Simulation summary

With r2SCAN, we obtain for Ca6La6O3(BO3)8 (Cm, monoclinic) an electronic permittivity by r2SCAN of 3.47.
Calculations on K2CuGaP2 (Pmmn) with r2SCAN+rVV10 yield a net moment of 0.00 μB/atom.
With r2SCAN+rVV10, we obtain for Fe3PdPt2 (Cmmm, orthorhombic) a spin polarisation of the current of 40 %, a root-mean-square Fermi velocity of 5.86 10⁵ m/s, a lowest plasma frequency of any direction of 6.14 eV, a resistivity times mean free path of 9.1 10⁻¹⁶ Ω m², a resistivity times mean free path, along the best axis of 8.8 10⁻¹⁶ Ω m² and a resistivity times mean free path, along the worst axis of 9.4 10⁻¹⁶ Ω m².
Calculations on Li2TeO3 (P21/c) with r2SCAN+rVV10 yield a mean electron mass of 1.73 m_e.
With r2SCAN, we obtain for CaAsN (Pnma, orthorhombic) a density of 4.46 g/cm³, a cohesive energy of 3.87 eV/atom and a states at Fermi level of 0.039 per eV per atom.
Calculations on titanium triselenide (TiSe3) (Pmmn, orthorhombic) (temperature: 600) with scattering in proportion to the density of states in r2SCAN with spin-orbit coupling yield a Seebeck coefficient without doping at 600 K, with scattering in proportion to the density of states of 94 μV/K.
With DD-r2SCANH with spin-orbit coupling, we obtain for La2SF4 (R-3m, rhombohedral) an excess of the least direct gap over the band gap by DD-r2SCANH of 0.00 eV.
With r2SCAN+rVV10, we obtain for PdAsP (Cc) a volume of 18.1 Å³/atom.
Calculations on CuHS (P-3m1, trigonal) with r2SCAN+D4 yield a calculated band gap of 0.27 eV.
Calculations on anhydrite (CaSO4) (Cmcm) with r2SCAN yield a static permittivity of 6.6. When it is measured, the static permittivity is 6.35 (anhydrite, at GHz frequency).
Calculations on Ti2CSb2 (R-3m, rhombohedral) with r2SCAN+rVV10 yield a net moment of 0.00 μB/atom.
Calculations on kotoite-type cadmium orthoborate with r2SCAN yield a net moment of 0.00 μB/atom.